Computed values

r2SCAN+rVV10 run on otherwise H-covered Ge(110), reaction SiHCl3(g) → SiHCl2* + Cl* (dissociative adsorption) at two bonded surface atoms (bare Ge and bare Ge), 1.36 nm² cell finished: length of the new Si-Ge bond in the product = 2.40 Å, length of the new Cl-Ge bond in the product = 2.20 Å